Calculated properties

- WSnS₃Se (No. 156): r2SCAN+D3(BJ) volume 20.7 Å³/atom
- ordered Si₀.₅Ge₀.₅ (No. 166), -1% biaxial strain in the (0001) plane: PBEsol volume 21.1 Å³/atom